Calculated properties

[WC] tetragonal WPd₂NiGe₂ (P4̄m2), at 12 GPa: average DOS within approximately ±0.2 eV of the Fermi level = 0.986 states/eV per atom
[SCAN] trigonal V₆O (P3̄1m), on the lattice of Fe6O: average DOS within approximately ±0.2 eV of the Fermi level = 1.279 states/eV per atom
[GGA-PBEsol] tetragonal TaAg (P4/mmm): average DOS within approximately ±0.2 eV of the Fermi level = 0.891 states/eV per atom, mean carrier speed at the Fermi energy = 5.380 10⁵ m/s
[rMS-RPBEl] monoclinic La₃B₂C₂N₂ (C2/m), -1% biaxial strain in the (100) plane: average DOS within approximately ±0.2 eV of the Fermi level = 0.217 states/eV per atom
[GGA-PBEsol] T′-La₂CuO₄ (I4/mmm), +1.2% shear strain between [100] and [001]: average DOS within approximately ±0.2 eV of the Fermi level = 0.119 states/eV per atom, strain energy per atom = 0.304 meV atom⁻¹
[r²SCAN] orthorhombic W₃CrB₄ (Imm2), +1.5% uniaxial strain along [100], other dimensions held: average DOS within approximately ±0.2 eV of the Fermi level = 0.411 states/eV per atom, strain energy per atom = 3.875 meV atom⁻¹, longitudinal stress in uniaxial tension (+) or compression (−) = 8.356 GPa
[r2SCAN-L] A15 Cr₃Pt (Pm3̄n): average DOS within approximately ±0.2 eV of the Fermi level = 1.499 states/eV per atom
[r²SCAN] Fe3Ni2 (P-3m1), on the lattice of Al3Ni2: average DOS within approximately ±0.2 eV of the Fermi level = 0.678 states/eV per atom, spin polarisation near the Fermi level = -62.11 %, maximum spin magnetic moment on a single atom = 3.166 Bohr magnetons [observed: unstrained Fe0.6Ni0.4 (alloy, Fm-3m): ordered moment 2.44 μB (polycrystal, for Fe, 298 K, disordered, neutron scattering)]
[GGA-PBEsol] orthorhombic Al₃NAs₂ (Imm2): average DOS within approximately ±0.2 eV of the Fermi level = 0.042 states/eV per atom
[revTPSS] rutile NbO₂: average DOS within approximately ±0.2 eV of the Fermi level = 0.487 states/eV per atom
[GGA-PBEsol] orthorhombic FeRhNi₄ (Amm2): average DOS within approximately ±0.2 eV of the Fermi level = 1.000 states/eV per atom, spin polarisation near the Fermi level = -52.22 %, maximum spin magnetic moment on a single atom = 2.797 Bohr magnetons
[MS-B86bl] Au7Al (P-1): average DOS within approximately ±0.2 eV of the Fermi level = 0.277 states/eV per atom